DFT results

When BaOs2O6 (space group Fm-3m) is calculated with DFT (r2SCAN), the net magnetic moment is 0.0 μB/atom.
When Cs2Mn4Sb3H (space group Amm2) is calculated with r²SCAN+rVV10, the net magnetic moment is 0.0 μB/atom.
When SrMn2O3 (space group Immm) is calculated with r²SCAN+U, the net magnetic moment is 0.0 μB/atom.
When Cu2(OH)Cl3 (space group P-1) is calculated with r²SCAN+rVV10, the net magnetic moment is 0.0 μB/atom.
We ran r²SCAN+U on CeGdSc2O6 (space group Pmc21) (remark: the magnetic order is undecided) and found that its net magnetic moment is 0.0 μB/atom.
When Ta2ReN2 (space group I4/mmm) is calculated with DFT (r2SCAN), the net magnetic moment is 0.0 μB/atom.
We ran DFT (r2SCAN) on CaAcV2O6 (space group Pmn21) and found that its net magnetic moment is 0.0 μB/atom.
When MgMnCoNi (space group F-43m) is calculated with DFT (r2SCAN), the net magnetic moment is 1.2 μB/atom.
We ran DFT (r2SCAN) on Co9H (space group R-3m) and found that its net magnetic moment is 1.6 μB/atom.
We ran r²SCAN+rVV10 on pyrite-type PtBi2 (space group Pa-3) and found that its net magnetic moment is 0.0 μB/atom.
We ran DFT (r2SCAN) on MnRhSi (space group Pnma) and found that its net magnetic moment is 1.3 μB/atom.
When CrVBO7 (space group P21) is calculated with DFT-PBE, the net magnetic moment is 0.0 μB/atom.
We ran hybrid DFT (HSE06) on RbTlPtO2 (space group Imm2) and found that its net magnetic moment is 0.0 μB/atom.
When Ca2Ir3Pt6B5 (space group P3m1) is calculated with DFT (r2SCAN), the net magnetic moment is 0.0 μB/atom.
When LuAc2ScO6 (space group C2/m) is calculated with hybrid DFT (HSE06), the net magnetic moment is 0.0 μB/atom.
We ran DFT-PBE on Mg2PtAgIn2 (space group F222) and found that its net magnetic moment is 0.0 μB/atom.
We ran r²SCAN+D4 on YSc2Te2Br5 (space group P-1) and found that its net magnetic moment is 0.0 μB/atom.
When molybdenum sulfide selenide (space group P-3m1) is calculated with r²SCAN+D4, the net magnetic moment is 0.0 μB/atom.
When PtSiS (space group Pc) is calculated with DFT (r2SCAN), the net magnetic moment is 0.0 μB/atom.
When ThMnCoGe2 (space group P4/nmm) is calculated with DFT (r2SCAN), the net magnetic moment is 0.0 μB/atom.
We ran DFT (r2SCAN) on K2RhN2 (space group P-3m1) and found that its net magnetic moment is 0.0 μB/atom.
We ran r²SCAN+rVV10 on Mg4OF6 (space group P63mc) and found that its net magnetic moment is 0.0 μB/atom.
We ran optB86b-vdW on HoYO3 (space group R32) (remark: 4f moments left out) and found that its net magnetic moment is 0.0 μB/atom.
We ran DFT (r2SCAN) on KMgBe3F9 (space group P-6) and found that its net magnetic moment is 0.0 μB/atom.